Calculated properties

When NaCaMn2(HPO4)2(PO4) (space group C2/c) is calculated with r²SCAN+U, the mean on site force constant (Na) is 40 N/m, the mean on site force constant (Ca) is 129 N/m, the mean on site force constant (Mn) is 145 N/m, the mean on site force constant (H) is 172 N/m, the mean on site force constant (P) is 1012 N/m and the mean on site force constant (O) is 349 N/m. When iridium(III) sulfide (space group #60) is calculated with DFT (r2SCAN), the mean on site force constant (Ir) is 324 N/m and the mean on site force constant (S) is 255 N/m. When Ba₆Lu₂W₃O₁₈ (space group #166) is calculated with DFT (r2SCAN), the mean on site force constant (Ba) is 96 N/m, the mean on site force constant (Lu) is 266 N/m, the mean on site force constant (W) is 644 N/m and the mean on site force constant (O) is 193 N/m. We ran DFT (r2SCAN) on LaAsS (space group Pnma) and found that its mean on site force constant (La) is 127 N/m, its mean on site force constant (As) is 96 N/m and its mean on site force constant (S) is 97 N/m.